Computed values

At the PBEsol level, hafnium at the aluminum position in TiSi2-type RuAl2 (substitution level 1/16) shows a substitutional energy of 1.5 eV.

According to OFR2, ruthenium at the silicon position in CaF2-type nickel disilicide (substitution level 1/16) has a substitutional energy of 0.6 eV.